Computed values

Al4Ga4Co4Zr (I4/mmm, no. 139) | PBE | maximum atom-resolved spin moment: 0.000 μ_B
VLiF3 (R-3, no. 148), +1% biaxial strain in the (0001) plane, other dimensions held | WC | maximum atom-resolved spin moment: 2.296 μ_B
VBr2 (P-3m1, no. 164), on the lattice of VI2 | PBE+U | maximum atom-resolved spin moment: 2.667 μ_B
CrIr3Sr4O12 (P-1, no. 2) | r2SCAN | maximum atom-resolved spin moment: 2.720 μ_B